1. ordered Sn0.5Si0.5O2 (Cmmm), (0 1 0)-oriented surface, film 9.8 angstroms in thickness: PBE+D3(BJ) (remark: doubtful: it includes the strain energy of another functional's geometry) surface energy 1.61 J/m2
2. GeSc2Se2Te2 (Imm2), (0 1 0)-oriented surface, film 14.2 angstroms in thickness: GGA-PBEsol mean distance to the nearest neighbour 2.671 Å, distance between the film's outermost nuclei 11.92 Å, shortest distance between two atoms 2.568 Å
3. Cs2NaInCl6 (Fm-3m): r²SCAN volume 29.4 Å³/atom
4. AlGa5As4Sb2 (P1): r²SCAN calculated band gap 0.71 eV